DFT results

With GGA-PBE, we obtain for rhombohedral Sc2GaInN4 (R3m) (-3% biaxial strain parallel to (0001)) a cell volume per atom of 14 Å3/atom.
Calculations on rhombohedral ordered AlP0.5As0.5 (R3m) with LDA yield a Debye temperature (elastic) of 448.0 K.
Calculations on monoclinic GeSi2O6 (C2) with rigid-ion Morse (force field) yield a cell volume per atom of 14 Å3/atom.
Calculations on a freestanding sheet of ZnSnSe2 with SCAN (remark: doubtful) yield an ionization potential of 5.6 eV.
With r²SCAN, we obtain for orthorhombic Ti2TaHfO8 (Pmmm) a longest Ti bond length in the first coordination shell of 2.042 angstrom.
Calculations on W3MoO12 (Pmm2) with SCAN yield a calculated E_gap of 0.7 eV.
Calculations on orthorhombic CsB2C6 (Amm2) (-1.6% axial strain in the [010] direction) with GGA-PBE (remark: doubtful: the k-mesh, or the interpolation on it, may be too coarse) yield a mean density of states in a window of roughly ±0.2 eV centred on EF of 0.214 states/eV per atom.
Calculations on tetragonal Hf2SrBaO6 (P4/mmm) (+1.6% axial strain in the [100] direction) with GGA-PBEsol yield a calculated Eg (direct) of 3.784 eV.
Calculations on monoclinic ZnHgPb6Se8 (P2/m) (-2.4% biaxial strain parallel to (001)) with GGA-PBE yield an electron effective mass m* of 0.19 m_0.
With MACE-MPA-0 (machine-learned potential), we obtain for InSn (Pm-3m) an E_f of 0.0 eV/atom.
Calculations on ScInN2 (R-3m) with PET-MAD-S 1.6 (machine-learned potential) yield a cell volume per atom of 12 Å3/atom.
Calculations on a freestanding sheet of molybdic anhydride (isotropic in-plane strain of +2.4%) with HSE06@PBE yield an ionization potential of 9.7 eV.